## amorphous Al2O3 bearing 7.2 fluorine atoms per square nanometer, surface Al atom (bonded to 4 O and F, and to O of the adsorbate; 1.8 Å below the adsorbate-free surface's top heavy atom) beside intact adsorbed H2O2, adsorption density 0.90 nm⁻²
r2SCAN+rVV10 results
remark: one small patch, and a learned potential made the glass; the surface is metastable, as it has a lower form; a bond of the surface opens
minimum Al–O bond length: 1.82 Å
Al-O bond length (max): 2.08 Å
interatomic distance between bonded Al and F atoms: 1.83 Å
Al–O bond length to the adsorbate: 1.95 Å